## 2H-AlN, Ag on the Al site, charge 0, spin 1, about C1 symmetry, nucleus: N with 3 Al at 1.88 Å and 1 Ag at 2.17 Å, 3.42 Å from the atom with the most spin
HSE06 results
smallest-magnitude principal value of the ¹⁴N hyperfine tensor: -0.09 MHz
¹⁴N A-tensor eigenvalue of intermediate magnitude: 1.06 MHz
A(¹⁴N) principal value (largest in magnitude): 31.4 MHz
core spin-polarisation contribution to the ¹⁴N Fermi contact term: -10.8 MHz